We ran r2SCAN meta-GGA on tetragonal Ag₂Cu₇ in I4/mmm and found that its D(E) averaged from about 0.2 eV below to about 0.2 eV above E_F is 0.288 states/eV per atom.